First-principles data

Crystal  Space group  System  Functional  Remark  Result
gas-phase reaction MoCpH(CO)3 + H2 → MoH2(CO)3 + CpH  -  -  r²SCAN-D4//PBE0-D3(BJ)  not checked against measurements; the saddle lies below the separated products; oxidative addition wasn't searched  apparent enthalpy barrier of the single step at 298 K, relative to infinitely separated reactants 235.1 kJ mol⁻¹
surface reaction Al(CH3)2Cl2_ads → Al(CH3)Cl2_ads + CH3_ads at the Al/Sc-terminated (111) surface of Al3Sc  -  -  r²SCAN+rVV10//rev-vdW-DF2  this method puts whole depositions too far uphill  reaction energy relative to isolated adsorbed species, without coadsorbate interactions -0.37 eV
an isolated pair of neutral Ca and Cr atoms  -  lowest electronic state found, head-on collision, by centre-of-mass energy  scalar-relativistic ωB97M-V  not checked against measurements  r_min at 1000 eV 0.4891 angstrom; r_min at 3000 eV 0.3273 angstrom
zinc-blende InP  F-43m  Si on P's site, charge -1, no free-carrier scattering, 1e20 defects/cm³  r²SCAN + T-matrix and Boltzmann transport  this method missed its lab check on dopants that give free carriers; the defect's scattering is probably a little low; the change in the bonds probably reaches beyond the atoms calculated  lattice thermal conductivity (T = 300 K, boundary mean free path Λb = 20 nm) 4.61 W m⁻¹ K⁻¹; lattice thermal conductivity (T = 300 K, boundary mean free path Λb = 100 nm) 12.1 W m⁻¹ K⁻¹; lattice thermal conductivity (T = 300 K, boundary mean free path Λb = 1000 nm) 29.1 W m⁻¹ K⁻¹
dissociation of cyclo[CCH2CCHCHCHCHCH]* into cyclo[CCCH2CCHCHCHCH]* and H* on the Si-terminated PtSi(011) surface (axes b < a < c)  -  -  optB88-vdW//rev-vdW-DF2  the same calculation in rev-vdW-DF2 missed its lab check  ETS − EIS, with the adsorbed reactant as initial state 1.28 eV
otherwise clean GaAs(001)-c(4×4)β  -  reaction Cl* → Cl(g) (desorption of a radical) at a surface As atom, a neighbouring As bears nothing, the dimer is the middle one of its block, 1.28 nm² cell  rev-vdW-DF2//r²SCAN+rVV10  not checked against measurements; the surface rearranged as it relaxed  E_desorption 1.98 eV
Al,Gd-codoped m-ZrO2 (P21/c), 6.25% Al and 6.25% Gd per cation site, compensating V_O on 3.12% of O sites  -  stress-free, Zr28Al2Gd2O62 SQS supercell, one configuration  DFT (PBEsol)  not checked against measurements  mean optical dielectric constant 5.09
bare bixbyite-type In2O3(111)  -  reaction In(OiPr)2* + iPrOH(g) → In(OiPr)3* + H* (on O) at a top In atom (originally bonded to 5 O), 1.78 nm² surface cell  HSE06-D3(BJ)//r²SCAN+rVV10  not checked against measurements; a state may be metastable  energy change on ligand uptake -0.54 eV